Simulation summary

formula, symmetry, system, functional, remark, result
tetragonal Sc2CoAl4Ge2 (100), "I4/mmm, no. 139", 6.0-Å-thick slab, DFT (LDA), doubtful: it includes the strain energy of another functional's geometry, E_surf 1.68 J m⁻²
cubic Mg2YAg, "F-43m, no. 216", "C_{i}⁰, 32-atom supercell, referenced to the pure elements", hybrid DFT (HSE06), doubtful: it includes the strain energy of another functional's geometry, formation enthalpy 1.35 eV
tetragonal ScTiP (001), "P4/nmm, no. 129", 14.1-Å-thick slab, DFT (PBEsol), -, vacuum work function 2.58 eV
orthorhombic LaAuS2, "Pmma, no. 51", -, DFT (PBEsol), without LO-TO splitting, top zone-centre optical mode 339 cm^-1
TaW3S2Se6, Pm, "neutral W-on-Se antisite (site 5 of 6), 24-atom cell, from the pure elements", PET-OMat-S (machine-learned potential), doubtful: it includes the strain energy of another functional's geometry, formation enthalpy 4.89 eV
rhombohedral Hf3Rh4In, "R-3m, no. 166", "V_{Rh}⁰ (8-fold site), simulation box of 32 atoms", hybrid DFT (HSE06), -, DOS within ~0.4 eV of EF 0.457 states/eV per atom
monoclinic Sc2Zr2N3, "C2/m, no. 12", -, hybrid DFT (HSE06), doubtful: it includes the strain energy of another functional's geometry, heat of formation -1.70 eV per atom
rock-salt TiN, Fm-3m, "Sb substituting for Ti, 1 in 27", TPSS, -, DOS within ~0.4 eV of EF 0.400 states/eV per atom
karelianite (vanadium sesquioxide), -, "(10-11) facet, 6.0-Å-thick slab", BEEF-vdW, -, total magnetic moment per atom 0.80 μB/atom
HfTiAuCu, P4mm, "(110) surface, 4.6 Å film", hybrid DFT (HSE06), -, vacuum work function 4.31 eV
tetragonal Sc2NbSi2, "P4/mbm, no. 127", -, DFT (r2SCAN), -, DOS within ~0.4 eV of EF 0.756 states/eV per atom
monoclinic TiSn2Pt2Se10, "C2/m, no. 12", "two-dimensional crystal, 2-layer slab", rVV10, -, energy of cleavage 0.44 J m⁻²